Calculated properties

We ran RPBE//rev-vdW-DF2 on the reaction C6H6* → cyclo[CCHCHCHCHCH]* + H* on Si/Ti-terminated C54-TiSi2(131) (axes a < b < c) and found that its activation barrier from the adsorbed reactant is 1.57 eV and its energy of the transition state relative to the gas-phase reactant is 1.47 eV. When the reaction Ir(EtCp)(cod)* → Ir(cyclo[CCH2CH2CHCHCH2CH2CH])(EtCp)* + H* on Ir(100) (cod: 1,5-cyclooctadiene) is calculated with optB88-vdW//rev-vdW-DF2 (remark: the same calculation in rev-vdW-DF2 missed its lab check), the activation barrier from the adsorbed reactant is 0.69 eV and the energy of the transition state relative to the gas-phase reactant is -1.15 eV. When the reaction Ni(CH2CHCH2)(Cp)* → Ni(CH2CCH2)(Cp)* + H* on Ni-terminated δ-Ni2Si(100) (axes b < a < c) precovered with 2.9 N(CH3)2 per nm² (simulation cell of 1.05 nm² in the surface plane) is calculated with r2SCAN+rVV10//rev-vdW-DF2 (remark: the same calculation in rev-vdW-DF2 missed its lab check on clean surfaces' barriers; the layer rearranges into a higher form than its reference, and a lower one may exist; an adsorbate's ring lies on the surface, and has nearly left its metal), the activation barrier from the adsorbed reactant is 1.04 eV. When the elementary step cyclo[CH(SiI3)CHCHCHCH]* → C5H5* + SiI3* on hexagonal MoSi2(10-11) (Si termination) is calculated with r2SCAN+rVV10//rev-vdW-DF2 (remark: the same calculation in rev-vdW-DF2 missed its lab check), the activation barrier from the adsorbed reactant is 1.49 eV and the energy of the transition state relative to the gas-phase reactant is -0.28 eV. When the reaction AlH3(N(CH3)3)* → AlH3* + N(CH3)3* on Al/Sc-terminated Al3Sc(111) precovered with 6.9 Cl per nm² (simulation cell of 1.16 nm² in the surface plane) is calculated with RPBE//rev-vdW-DF2 (remark: an adsorbed state may be short-lived; it may split as it lands; only an estimate, as no saddle converged), the activation barrier from the adsorbed reactant is 0.33 eV. When HCOOH* → CHOH* + O* on Mo(321) precovered with 10.8 F/nm² (simulation cell of 1.11 nm² in the surface plane) is calculated with rev-vdW-DF2 (remark: this method missed its lab check on clean surfaces' barriers), the activation barrier from the adsorbed reactant is 0.30 eV, the reverse activation barrier from the separately adsorbed products is 0.93 eV and the energy of the transition state less that on the clean surface, both relative to the gas is 1.02 eV. We ran RPBE//rev-vdW-DF2 on the reaction Al(CH3CH(CH2)CH3)2(acac)* → Al(CH3CH(CH2)CH3)(acac)* + CH3CH(CH2)CH3* on Al/Cu-terminated θ-CuAl2(101) (acac: acetylacetonate) (remark: the reactant is unbound in this method, so this means little) and found that its activation barrier from the adsorbed reactant is 0.60 eV. When the reaction acac* → CH3C(CH)O* + CH3CO* on Al/Ru-terminated RuAl(110) (acac: acetylacetonate) is calculated with RPBE//rev-vdW-DF2, the activation barrier from the adsorbed reactant is 0.64 eV. When the reaction AlClI3* → AlClI2* + I* on Al/Cu-terminated η2-CuAl(001) (axes b < c < a) is calculated with optB88-vdW//rev-vdW-DF2 (remark: the same calculation in rev-vdW-DF2 missed its lab check), the activation barrier from the adsorbed reactant is 0.00 eV. We ran r2SCAN+rVV10//rev-vdW-DF2 on the reaction Al(N(CH3)2)2Br* → Al(N(CH3)2)Br* + N(CH3)2* on Al-terminated D023-ZrAl3(110) (remark: the same calculation in rev-vdW-DF2 missed its lab check) and found that its activation barrier from the adsorbed reactant is 0.72 eV and its energy of the transition state relative to the gas-phase reactant is -2.50 eV. When the reaction HCOOH* → HCO* + OH* on Ru(0001) precovered with 1.3 dmpd per nm² (1.59 nm² cell, dmpd: 2,4-dimethylpentadienyl) is calculated with RPBE//rev-vdW-DF2, the activation barrier from the adsorbed reactant is 0.59 eV. When bond scission in SiH4* yielding SiH3* + H* on Si-terminated HfSi(210) (axes chosen so that b < c < a) is calculated with r2SCAN+rVV10//rev-vdW-DF2 (remark: the same calculation in rev-vdW-DF2 missed its lab check), the activation barrier from the adsorbed reactant is 0.22 eV and the energy of the transition state relative to the gas-phase reactant is -1.09 eV.